Computed values

With r²SCAN, we obtain for Zn9Ni3Sc (space group C2/m, no. 12) a heat of formation of -0.27 eV atom⁻¹.